DFT results

Calculations on a zinc substitutional on nickel (Zn_{Ni}) (site 5 of 5) in PtNi₁₂Sb₃ in No. 123 (dopant: Zn, 8.33%) with HSE12s+SOC yield a mean density of states in a window of roughly ±0.4 eV centred on E_F of 0.469 states/eV per atom.

With HSE06 hybrid DFT, we obtain for the (100) surface of Cd2SeTe in P4/nmm (4.2 Å film) an electron affinity χ of 3.85 eV.

With vdW-DF-cx, we obtain for the (010) surface of Ca2GaSi in Amm2 (8.8 Å film) a work function Φ of 2.28 eV.

With PET-OMat-S+D3(BJ) (machine-learned potential), we obtain for BaPdSe2 in Cmcm a θ_D from the mean sound velocity of 188.3 K.